compound; case; method; remark; result
amorphous phase of In-Ga-Zn-O with 2:1:2 cation stoichiometry; "O atom (bonded to 1 Ga and 3 Zn; 3.19 Å from the defect) at an O vacancy holding one H (charge -1; as H on metal; the missing O was bonded to 1 Ga and 3 Zn; nearest metals Zn at 1.7 Å, Ga at 2.1 Å, Zn at 2.5 Å, Zn at 2.8 Å and In at 2.8 Å)"; HSE06 on r2SCAN geometries; "such values missed their lab check; a learned potential made the glass; it may ionize in a larger cell; metals trap two of the electrons, and in HSE06 such forms are almost never as stable as charge +1"; ¹⁷O quadrupole coupling C_Q (eQV_zz/h) 4.29 MHz
amorphous phase of In-Ga-Zn-O with 1:4:1 cation stoichiometry; "O atom (bonded to 1 In and 2 Ga; 3.38 Å from the defect) at an O vacancy (charge +2; the missing O was bonded to 3 Ga; nearest metals Ga at 1.7 Å, Ga at 2.3 Å, Ga at 2.3 Å, Ga at 3.4 Å and Ga at 3.6 Å)"; r²SCAN; "such values missed their lab check; a learned potential made the glass; the sign means little, as η is near 1"; "¹⁷O quadrupole coupling C_Q (eQV_zz/h) -3.04 MHz; η (EFG) 0.90"
amorphous Ga2O3; "O atom (bonded to 3 Ga; 2.84 Å from the defect) at an O vacancy holding one H (charge -1; as H on metal; the missing O was bonded to 3 Ga; nearest metals Ga at 1.5 Å, Ga at 1.7 Å, Ga at 2.0 Å, Ga at 3.1 Å and Ga at 3.3 Å)"; LAK on r2SCAN geometries; "such values missed their lab check; a learned potential made the glass; metals trap two of the electrons"; ¹⁷O quadrupole coupling C_Q (eQV_zz/h) 4.58 MHz
amorphous oxide of In and Zn in the atomic ratio 1:3; "O atom (bonded to 1 In and 3 Zn; 2.85 Å from the defect) at an O vacancy holding one H (charge -1; as H on metal; the missing O was bonded to 1 In and 3 Zn; nearest metals Zn at 1.9 Å, Zn at 2.1 Å, Zn at 2.1 Å, In at 2.2 Å and Zn at 3.1 Å)"; HSE06 on r2SCAN geometries; "such values missed their lab check; a learned potential made the glass; it may ionize in a larger cell; metals trap two of the electrons, and in HSE06 such forms are almost never as stable as charge +1"; ¹⁷O quadrupole coupling C_Q (eQV_zz/h) 2.74 MHz
amorphous oxide of In and Zn in the atomic ratio 5:1; O atom (bonded to 3 In and 1 Zn at 2.09 to 2.21 Å), undefected host, quenched structure no. 6; HSE06 on r2SCAN geometries; "such values missed their lab check; a learned potential made the glass"; ¹⁷O quadrupole coupling C_Q (eQV_zz/h) -1.90 MHz
amorphous Ga-Zn oxide (Ga:Zn = 1:5); "O atom (bonded to 3 Ga; 2.67 Å from the defect) at interstitial H (charge -1; as H on metal; nearest metals Zn at 1.6 Å, Ga at 1.7 Å, Ga at 3.1 Å, Zn at 3.2 Å and Zn at 3.4 Å)"; r²SCAN; "such values missed their lab check; a learned potential made the glass; usually not the lowest form at this charge"; "¹⁷O quadrupole coupling C_Q (eQV_zz/h) 5.00 MHz; η (EFG) 0.47"
amorphous oxide of In and Zn in the atomic ratio 1:5; "O atom (bonded to 2 In and 2 Zn; 3.79 Å from the defect) at an O vacancy holding one H (charge +1; as H on metal; the missing O was bonded to 1 In and 3 Zn; nearest metals Zn at 2.0 Å, Zn at 2.2 Å, In at 2.6 Å, Zn at 2.7 Å and Zn at 3.2 Å)"; HSE06 on r2SCAN geometries; "such values missed their lab check; a learned potential made the glass"; ¹⁷O quadrupole coupling C_Q (eQV_zz/h) -1.85 MHz
InGaZnO4 in the amorphous state; "O atom (bonded to 1 In, 1 Ga and 2 Zn; to 1 Ga and 3 Zn without the defect; 2.50 Å from the defect) at an O vacancy holding one H (charge -1; as H on metal; the missing O was bonded to 2 In and 2 Zn; nearest metals Zn at 1.8 Å, Zn at 2.0 Å, In at 2.1 Å, In at 2.6 Å and Zn at 3.8 Å)"; HSE06 on r2SCAN geometries; "such values missed their lab check; a learned potential made the glass; it may ionize in a larger cell; metals trap two of the electrons, and in HSE06 such forms are almost never as stable as charge +1"; ¹⁷O quadrupole coupling C_Q (eQV_zz/h) -3.37 MHz